crystal, symmetry, case, functional, result
ErIrSn, "P-62m, #189", 119Sn Mössbauer spectroscopy, r²SCAN, isomer shift against CaSnO3 or SnO2 (Sn) 1.60 mm/s; quadrupole splitting (Sn) -0.41 mm/s; field gradient Vzz (Sn) 4.30 ×10²¹ V/m²; field gradient's asymmetry (Sn) 0.95
SrIn4Sn4, "P4_2/nmc, #137", 119Sn Mössbauer spectroscopy, r²SCAN, isomer shift against CaSnO3 or SnO2 (Sn) 2.76 mm/s; quadrupole splitting (Sn) 0.84 mm/s; field gradient Vzz (Sn) -9.26 ×10²¹ V/m²; field gradient's asymmetry (Sn) 0.75
C22H27Cl2NSn, C2, 119Sn Mössbauer spectrum, r²SCAN+rVV10, isomer shift against CaSnO3 or SnO2 (Sn) 1.32 mm/s; quadrupole splitting (Sn) -3.28 mm/s; field gradient Vzz (Sn) 39.5 ×10²¹ V/m²; field gradient's asymmetry (Sn) 0.07
InAlSn, "F-43m, #216", 119Sn Mössbauer spectroscopy, r²SCAN, isomer shift against CaSnO3 or SnO2 (Sn) 2.51 mm/s; quadrupole splitting (Sn) 0.00 mm/s
MgCoRuSn, "F-43m, #216", 119Sn Mössbauer spectroscopy, r²SCAN, isomer shift against CaSnO3 or SnO2 (Sn) 1.22 mm/s; quadrupole splitting (Sn) 0.00 mm/s; field gradient Vzz (Sn) 0.011 ×10²¹ V/m²; field gradient's asymmetry (Sn) 0.00
Y3PdAl3Sn2, "P-62m, #189", 119Sn Mössbauer spectroscopy, r²SCAN, isomer shift against CaSnO3 or SnO2 (Sn) 1.78 mm/s; quadrupole splitting (Sn) 1.30 mm/s; field gradient Vzz (Sn) -15.7 ×10²¹ V/m²; field gradient's asymmetry (Sn) 0.00
Nb2AuSn, "P4/mmm, #123", 119Sn Mössbauer spectroscopy, r²SCAN, isomer shift against CaSnO3 or SnO2 (Sn) 1.45 mm/s; quadrupole splitting (Sn) 1.18 mm/s; field gradient Vzz (Sn) -14.2 ×10²¹ V/m²; field gradient's asymmetry (Sn) 0.00
Sr3Au9Sn2, Immm, 119Sn Mössbauer spectrum, r²SCAN, isomer shift against CaSnO3 or SnO2 (Sn) 2.23 mm/s; quadrupole splitting (Sn) 0.77 mm/s; field gradient Vzz (Sn) -8.79 ×10²¹ V/m²; field gradient's asymmetry (Sn) 0.62
SrAl2Sn2, "P-3m1, #164", 119Sn Mössbauer spectroscopy, r²SCAN, isomer shift against CaSnO3 or SnO2 (Sn) 1.85 mm/s; quadrupole splitting (Sn) 0.20 mm/s; field gradient Vzz (Sn) -2.38 ×10²¹ V/m²; field gradient's asymmetry (Sn) 0.00
LuCuSn, P63mc, 119Sn Mössbauer spectrum, r²SCAN, isomer shift against CaSnO3 or SnO2 (Sn) 1.60 mm/s; quadrupole splitting (Sn) -0.54 mm/s; field gradient Vzz (Sn) 6.54 ×10²¹ V/m²; field gradient's asymmetry (Sn) 0.00
Cu2CdSnTe3S, "Cm, #8", 119Sn Mössbauer spectroscopy, r²SCAN+rVV10, isomer shift against CaSnO3 or SnO2 (Sn) 2.00 mm/s; quadrupole splitting (Sn) -0.31 mm/s; field gradient Vzz (Sn) 3.73 ×10²¹ V/m²; field gradient's asymmetry (Sn) 0.02
K2CaSnBr6, "R3, #146", 119Sn Mössbauer spectroscopy, r²SCAN+rVV10, isomer shift against CaSnO3 or SnO2 (Sn) 4.26 mm/s; quadrupole splitting (Sn) -0.06 mm/s; field gradient Vzz (Sn) 0.76 ×10²¹ V/m²; field gradient's asymmetry (Sn) 0.00